First-principles data

Task: estimate the PBEsol result for CoRhAl5 (R3m).
Answer: DOS within ~0.2 eV of E<sub>F</sub> 0.489 states/eV per atom, electron spin polarization in an energy window around E<sub>F</sub> -10.44 % and largest atomic spin magnetic moment 0.528 μB

Q: What does LDA give for SiTe (Imma)?
A: The DOS within ~0.2 eV of E<sub>F</sub> is 0.195 states/eV per atom and the mean Fermi velocity ⟨v<sub>F</sub>⟩ is 3.703 10⁵ m/s.